According to ωB97X-D3(BJ), gaseous MgCp(NHtBu)⁻ (doublet, anion of: (tert-butylamido)(cyclopentadienyl)magnesium) (remark: the ion is at best metastable) has a shortest distance from the central magnesium atom to a ligand carbon atom of 2.439 Å, a maximum Mg–C distance (central atom to ligand) of 2.482 Å, a Mg–N interatomic distance of 1.963 Å and an angle subtended at Mg by the cyclopentadienyl ring centre and the N atom of 135 °.